Calculated properties

Task: estimate the MACE-MPA-0 (machine-learned potential) result for aluminum-site vanadium in CsCl-type nickel monoaluminide (1 out of 16).
Answer: substitution energy 1.48 eV